r²SCAN+U run on SrMg30NiO32 in P4/mmm finished: Bader partial charge averaged over Sr sites = 1.46 e, Bader partial charge averaged over Mg sites = 1.74 e, Bader partial charge averaged over Ni sites = 1.25 e, Bader partial charge averaged over O sites = -1.72 e
r²SCAN+U run on AgCuPd2F8 in C2/m finished: DOS(EF) = 0.48 per eV per atom
r2SCAN run on KLi4Pd3F12 in Im-3 finished: real part of the dielectric function at 633 nm = 3.1, imaginary relative permittivity (2nk) at 633 nm = 0.35
r²SCAN + spin-orbit coupling run on ScTi2Co9 in R-3m finished: magnetocrystalline anisotropy K = 0.90 MJ/m³, magnetocrystalline anisotropy energy = 0.095 meV per magnetic atom, magnetic anisotropy field HK = 2.6 T, hardness parameter κ = 1.23, theoretical limit of the magnetic energy product (BH)_max = 150 kJ/m³, total spin magnetisation (μ₀M_spin) = 0.87 T
r2SCAN run on Y2Pd4CuGa3 in P-4m2 finished: volume per atom = 17.9 A^3/atom
r²SCAN+U run on Ca2RhPuO6 in P2_1/c finished: shortest Rh–O bond length = 2.04 Å, shortest Pu–O bond length = 2.13 Å, shortest Ca–O bond length = 2.35 Å
r2SCAN run on Ni2RuInC in P4/mmm finished: average QTAIM atomic volume of Ni = 11.1 Å3, average QTAIM atomic volume of Ru = 15.0 Å3, average QTAIM atomic volume of In = 15.3 Å3, average QTAIM atomic volume of C = 8.1 Å3
r2SCAN run on Sc4NiCu2Ga in R-3m (remark: metallic, and in good metals electrons carry most of the heat) finished: bulk/shear modulus ratio = 2.22, longitudinal speed of sound = 5.43 km s⁻¹, transverse speed of sound = 2.88 km s⁻¹, Debye sound velocity vD = 3.22 km s⁻¹, θ_Debye = 372 K, κL,min = 0.94 W/(m·K)